First-principles data

At the r²SCAN+rVV10 level, one NH3 molecule in vitreous SiO$_2$ (at one cell's bottleneck, in a ring of 9 Si and 9 O atoms, centred 2.17 Å from the nearest atom of the undisturbed glass, closest contact H to O 2.05 Å, at the transition state) (remark: a learned potential made the glass) shows a harmonic wavenumber of the guest with the glass held still (7th highest mode) of 580 cm-1, a harmonic wavenumber of the guest with the glass held still (8th highest mode) of 520 cm-1, a harmonic wavenumber of the guest with the glass held still (9th highest mode) of 320 cm-1, a harmonic wavenumber of the guest with the glass held still (10th highest mode) of 290 cm-1 and a harmonic wavenumber of the guest with the glass held still (11th highest mode) of 260 cm-1.
At the r²SCAN+rVV10 level, one CO molecule in porous methylated silica glass (SiCOH) containing two CH3 groups per three Si (modeled by Si$_{27}$C$_{18}$O$_{45}$H$_{54}$) (at one cell's lowest site, centred 3.03 Å from the nearest atom of the undisturbed glass, closest contact O to H 2.77 Å, at rest) (remark: the glass is a bond-switching model) shows a harmonic wavenumber of the guest with the glass held still (highest mode) of 2190 cm-1, a harmonic wavenumber of the guest with the glass held still (2nd highest mode) of 110 cm-1, a harmonic wavenumber of the guest with the glass held still (3rd highest mode) of 80 cm-1, a harmonic wavenumber of the guest with the glass held still (4th highest mode) of 70 cm-1, a harmonic wavenumber of the guest with the glass held still (5th highest mode) of 50 cm-1 and a harmonic wavenumber of the guest with the glass held still (6th highest mode) of 40 cm-1.
At the r²SCAN+rVV10 level, one HCl molecule in hydrogenated amorphous silicon carbonitride (SiCN:H) with 39% H (modelled as Si36N22C28H54) (at one cell's lowest site, centred 2.27 Å from the nearest atom of the undisturbed glass, closest contact H to C 2.06 Å, at rest) (remark: the glass is a bond-switching model; for the intact gas, which may also react with the glass) shows a harmonic wavenumber of the guest with the glass held still (highest mode) of 2280 cm-1, a harmonic wavenumber of the guest with the glass held still (2nd highest mode) of 660 cm-1, a harmonic wavenumber of the guest with the glass held still (3rd highest mode) of 530 cm-1, a harmonic wavenumber of the guest with the glass held still (4th highest mode) of 120 cm-1, a harmonic wavenumber of the guest with the glass held still (5th highest mode) of 90 cm-1 and a harmonic wavenumber of the guest with the glass held still (6th highest mode) of 60 cm-1.